DFT results

CaAgSn (space group P-6m2) / DFT (r2SCAN) / interband ε2 (0.5 eV) 22 / interband ε2 (0.75 eV) 15 / interband ε2 (1 eV) 9.4 / interband ε2 (1.25 eV) 16 / interband ε2 (1.5 eV) 30 / interband ε2 (2 eV) 23
Cs2CuPuI6 (space group C2/m, no. 12) / r²SCAN+U / theoretical least direct gap 1.30 eV / theoretical band gap with spin-orbit coupling 1.39 eV